Crystal  Symmetry  Case  Functional  Remark  Result  lab value
orthorhombic KCuThTeS$_{2}$  Cmcm, #63  -  DFT (r2SCAN)  -  volume 29.7 Å^3/atom  -
Be2PtSe3  Cc  -  DFT (r2SCAN)  -  volume 18.6 Å^3/atom  -
orthorhombic LuNiGa$_{4}$  Cmcm, #63  -  DFT (r2SCAN)  -  calculated density 8.71 g/cc; E$_{hull}$ (compound itself excluded from the hull) -2 meV per atom; cohesive energy (E$_{coh}$) 3.90 eV atom⁻¹; electronic DOS g(E$_{F}$) 0.27 per eV per atom  -
tetragonal La$_{4}$Zn$_{3}$Sb$_{8}$  P$\bar{4}$2m, #111  -  r2SCAN+rVV10  -  enthalpy of formation -0.89 eV atom⁻¹  -
trigonal PbV$_{2}$O$_{6}$ (lead(II) metavanadate)  P$\bar{3}$, #147  -  DFT (r2SCAN)  -  average electron effective mass 1.48 m0  -
Ag3NbSe4  I-43m  -  r2SCAN+rVV10  -  enthalpy of formation -0.31 eV atom⁻¹  -
rhombohedral TiGe$_{2}$O$_{6}$  R3, #146  spin-paired calculation  r2SCAN+rVV10  -  calculated E$_{gap}$ 3.20 eV  -
orthorhombic KZnSb  Pnma, #62  -  HSE06+D3  -  calculated E$_{gap}$ 0.96 eV  -
InSiHS  Pmn21  -  r2SCAN+rVV10  or more  highest hole effective mass in any crystal direction 50 m0  -
cubic PbF$_{2}$ (plumbous fluoride)  Fm$\bar{3}$m, #225  -  DFT (r2SCAN)  -  calculated density 7.84 g/cc; cohesive energy (E$_{coh}$) 4.08 eV atom⁻¹  density 7.77 g/cm³ (β, fluorite); PbF2 (phase not stated): cohesive energy 3.51 eV per atom (heats of formation)
hexagonal Zr$_{5}$Pb$_{3}$Sb  P6$_{3}$/mcm, #193  -  PBEsol, at 300 K with vibrations  -  atomic volume at 300 K with phonon contributions (PBEsol) 22.63 Å^3/atom  -
tetragonal Cs$_{3}$BeI$_{5}$  I4/mcm, #140  -  DFT (r2SCAN)  -  enthalpy of formation -1.46 eV atom⁻¹  -